Computed values

Within HISS, substitutional Bi on the Ta site (Bi_{Ta}) in M'-GdTaO₄ (1 in 4) is found to have a calculated largest gap near EF of 4.946 eV, a calculated occupied-unoccupied gap of 4.946 eV, a total magnetization of the cell of 28 Bohr magnetons and a largest on-site spin moment of 6.938 Bohr magnetons.
An atomically thin sheet of Ni₂SeS₃ was studied in HSEsol, where its calculated largest gap near EF equals 0.704 eV and its calculated occupied-unoccupied gap equals 0.704 eV.